Compound  Theory  Remark  Result  experimental value
cubic Na(110) grown on monoclinic Cu2SiSe3(010)  r²SCAN+rVV10  -  closest atomic contact across the interface 2.87 Å; dipole potential step across the interface -1.30 eV  -
film of Fe(110) on TiO2(100) (rutile structure)  r²SCAN+rVV10  this method failed a lab check: a work of adhesion's change between two substrates  work of separation (WoS) 1.82 J m⁻²; work of adhesion (capped at twice the metal surface energy) 1.82 J m⁻²; contact angle 111 deg  -
cubic Bi2Ru2O7(110) contact on rhombohedral GeTe(11-20)  r²SCAN+rVV10 with HSE06 band edges  this method failed a lab check: a barrier's change between two metals on one substrate  n-type barrier height 0.773 eV  -
Pna21 CdP2(010) on Aea2 Si2CN4(100)  r²SCAN+rVV10 with HSE06 band edges  -  hole barrier from CdP2 into Si2CN4 2.97 eV; electron barrier from Si2CN4 into CdP2 -0.682 eV  -
cubic Ca(100) grown on cubic Ba3SnO(100), fit 2  r²SCAN+rVV10  -  work of interfacial separation 1.15 J m⁻²; closest atomic contact across the interface 3.62 Å; contact potential difference -0.178 eV  -
Fm-3m TbN(100) on Fm-3m ZrO2(110)  r²SCAN+rVV10 with HSE06 band edges  4f levels left out  hole barrier from TbN into ZrO2 2.25 eV; electron barrier from ZrO2 into TbN -2.01 eV  -
orthorhombic Sr2GeSe4(010)/orthorhombic ZrO2(110) interface  r²SCAN+rVV10 with HSE06 band edges  -  hole barrier from Sr2GeSe4 into ZrO2 2.11 eV; electron barrier from ZrO2 into Sr2GeSe4 -0.755 eV  -
hexagonal PtSn(10-10) contact on monoclinic Sc2Si2O7(010)  r²SCAN+rVV10 with HSE06 band edges  this method failed a lab check: a barrier's change between two metals on one substrate  n-type barrier height 2.18 eV; p-type barrier height 4.21 eV  -
Fm-3m Al(111) on Pca21 HfO2(210)  r²SCAN+rVV10 with HSE06 band edges  this method failed a lab check: a barrier's change between two metals on one substrate  n-type barrier height 1.75 eV; p-type barrier height 4.29 eV  Al on HfO2: Schottky barrier for electrons 2.5 eV (ALD film on (100) Si, internal photoemission)
MgI2/MoSeS bilayer  r²SCAN+rVV10 with HSE06 band edges  this method failed a lab check: barrier for holes  hole barrier from MoSeS into MgI2 0.480 eV  -
orthorhombic NdRhO3(011) grown on TiO2(100) (P42/mnm)  r²SCAN+rVV10  -  work of interfacial separation 1.43 J m⁻²; closest atomic contact across the interface 1.75 Å; dipole potential step across the interface -0.499 eV  -
cubic MgS(100) grown on tetragonal BaTiO3(100)  r²SCAN+rVV10  -  work of interfacial separation 0.657 J m⁻²; closest atomic contact across the interface 2.17 Å; dipole potential step across the interface 0.216 eV  -